Q: What does r²SCAN + spin-orbit coupling give for free holes in ordered Hg0.5Zn0.5O (space group #166) (remark: The undoped crystal's own electrons and holes change the coefficient by 10 μV/K or more up to 10¹⁸ per cm³ at 900 K, and the second set's often at heavier doping and lower temperature too. Those values hang on the gap, and on giving electrons and holes the same relaxation time. r2SCAN usually makes a gap too narrow. HSE06 gives these bands a gap of 2.28 eV)?
A: The 900 K Seebeck coefficient when doped to 1e+18 carriers per cubic centimeter is 656 uV/K, the 900 K Seebeck coefficient when doped to 1e+19 carriers per cubic centimeter is 653 uV/K, the 900 K Seebeck coefficient when doped to 1e+20 carriers per cubic centimeter is 457 uV/K and the 900 K Seebeck coefficient when doped to 1e+21 carriers per cubic centimeter is 259 uV/K.

Task: estimate the HSE06 + spin-orbit coupling result for n-type carriers in tantalum phosphide TaP (space group #109).
Answer: 300 K Seebeck coefficient when doped to 1e+18 carriers per cubic centimeter -2 uV/K, 300 K Seebeck coefficient when doped to 1e+19 carriers per cubic centimeter -11 uV/K, 300 K Seebeck coefficient when doped to 1e+20 carriers per cubic centimeter -71 uV/K and 300 K Seebeck coefficient when doped to 1e+21 carriers per cubic centimeter -53 uV/K